First-principles data

[revPBE] MoTa₅C₆ in C2/m, sheared by +1.8% between the [010] and [001] axes: electronic DOS in a window of about ±0.4 eV centered on the Fermi energy = 0.342 states/eV per atom
[r2SCAN] Ta₃Hf₃BC₅ in Cm, biaxially strained by -0.8% in the (001) plane: electronic DOS in a window of about ±0.4 eV centered on the Fermi energy = 0.244 states/eV per atom
[LDA] Ti2TaMoSe8 in Pmm2, -1.2% biaxial strain in the (010) plane: electronic DOS in a window of about ±0.4 eV centered on the Fermi energy = 0.533 states/eV per atom, elastic strain energy = 3.707 meV per atom, half-trace of the in-plane stress tensor (compression negative) = -2.512 GPa
[PBE] Si₂CGe in P3m1, under biaxial strain of +3% in the (0001) plane, other dimensions fixed: electronic DOS in a window of about ±0.4 eV centered on the Fermi energy = 0.157 states/eV per atom, half-trace of the in-plane stress tensor (compression negative) = 6.386 GPa